Q: What does r2SCAN give for Ge(In) (11-fold site) in tetragonal CaPtIn₅ (#123) (site fraction 1/20)?
A: The length of lattice vector a is 4.692 Å, the lattice parameter c is 7.483 Å, the average distance from the dopant site to its 11 nearest neighbors is 3.125 Å and the volume change per atom is -0.874 %.

Task: estimate the AM05 result for the (0001) surface of Ru2Co5 (R-3m) (14.2 Å film) (remark: doubtful: it includes the strain energy of another functional's geometry).
Answer: surface energy σ 2.97 J/m2

Q: What does r2SCAN give for orthorhombic CrMo₂Co₅ (#65) (remark: doubtful)?
A: The total magnetic moment per atom is 0.30 μ_B/atom.

Q: What does HSE03 give for the (010) surface plane of monoclinic Hf₂S₃ (#12) (15.9 Å thick layer)?
A: The E_vac − EF is 3.92 eV.

Task: estimate the HSE06 result for monoclinic Cd₃S₂O (#9).
Answer: volume per atom 22.0 Å³ per atom

Task: estimate the LDA result for monoclinic Ba₂Mg₂Au₂SiGe₃ (#5) (remark: doubtful: it includes the strain energy of another functional's geometry).
Answer: E_form -0.58 eV atom⁻¹

Q: What does MS-B86bl give for a sheet of Bi2SbGaTe6 (Pm) (1 layer)?
A: The calculated band-gap energy is 0.22 eV.

Task: estimate the PBEsol result for Ru(Fe) in rhombohedral Fe₂O₃ (#167) (site fraction 1/16).
Answer: length of lattice vector a 4.717 Å, lattice parameter c 13.29 Å, average distance from the dopant site to its 6 nearest neighbors 1.989 Å and volume change per atom 1.559 %

Q: What does PBEsol give for trigonal Na₂LiCoH₆ (#164)?
A: The calculated band-gap energy is 1.72 eV.

Task: estimate the EAM (force field) result for the (0001) surface plane of trigonal Pt₂AuAg₃ (#164) (7.1 Å thick layer).
Answer: surface energy σ 0.72 J/m2

Task: estimate the r2SCAN result for V(Au)× (next to 1 Au and 6 Sn) in trigonal Au₆CuInSn₈ (#164) (48-atom simulation cell).
Answer: mean radial displacement of the defect's first coordination shell (positive outward) -0.279 Å and maximum host-atom displacement 0.437 Å

Task: estimate the PBEsol result for Ga(Al) in tetragonal MnFe₂Al (#139) (site fraction 1/8).
Answer: substitutional energy 0.36 eV

Q: What does HSE06 give for the (10-10) surface plane of hexagonal CsBr (#194) (12.9 Å thick layer)?
A: The ⟨dNN⟩ is 3.573 Å, the slab thickness d between the centres of the outermost atoms is 10.93 Å and the minimum distance between any two atoms is 3.513 Å.

Q: What does PBEsol give for tetragonal Cr₄Al₅ (#139)?
A: The calculated band-gap energy is 0.00 eV.

Q: What does r2SCAN give for the (110) surface plane of monoclinic Zr₆N₅ (#12) (9.3 Å thick layer)?
A: The electronic density of states near the Fermi level (within about 0.2 eV) is 0.450 states/eV per atom.

Task: estimate the r2SCAN result for Cr(Ni) in trigonal Ni₂In₃ (#164) (site fraction 1/12).
Answer: substitutional energy 1.11 eV

Task: estimate the PBEsol+D3(BJ) result for Ge(Ga) in tetragonal NaGaTe₂ (#122) (site fraction 1/8) (remark: doubtful: it includes the strain energy of another functional's geometry).
Answer: substitutional energy 1.36 eV

Task: estimate the PET-OMat-S (machine-learned potential) result for As substituting for Se (site 1 of 3) in TaSn3S4Se4 (Pm) (1 in 8) (remark: doubtful: it includes the strain energy of another functional's geometry).
Answer: substitutional energy 0.92 eV

Q: What does PBEsol give for the (11-20) surface plane of rhombohedral Y₂GaTe (#166) (10.1 Å thick layer)?
A: The surface energy σ is 1.13 J/m2.

Q: What does HSE06 give for the (010) surface plane of orthorhombic CaPb₂Te₃ (#71) (9.6 Å thick layer)?
A: The calculated Eg^dir is 1.853 eV.

Task: estimate the MACE-MPA-0 (machine-learned potential) result for triclinic ordered Sn₀.₂₅Si₀.₇₅ (#1).
Answer: enthalpy of mixing ΔH_mix with respect to pure P43212 silicon and P43212 tin 99.43 meV per atom

Task: estimate the PBEsol result for the (10-10) surface plane of trigonal Fe₄Co (#164) (4.2 Å thick layer) (remark: doubtful).
Answer: surface energy σ 3.18 J/m2

Q: What does HSE06 give for monoclinic SrCuNiF₆ (#5) (remark: doubtful)?
A: The calculated largest eigenvalue gap in the neighborhood of the Fermi level is 4.396 eV.

Q: What does PBEsol give for the (10-10) surface plane of trigonal Mo₂CoNi₂Si₄ (#164) (9.8 Å thick layer)?
A: The surface energy σ is 1.72 J/m2.